Simulation summary

DFT (r2SCAN) run on Hf2ZrC2N (P4/nmm) finished: density = 10.88 g/cm³, energy above competing phases = 17 meV/atom, cohesive energy = 7.80 eV/atom, states at Fermi level = 0.21 per eV per atom
DFT (r2SCAN) run on ordered Cs0.5Rb0.5TeOF5 (P1) finished: hole self-trapping energy = 1.48 eV, depth of the self-trapped hole's level = 3.00 eV
r²SCAN, at 300 K with vibrations run on TiSiAs (P4/nmm) finished: volume at 300 K with vibrations by r2SCAN = 15.89 Å³ per atom
r²SCAN+rVV10 run on KNbTe2 (Cm) finished: net magnetic moment = 0.00 μB per atom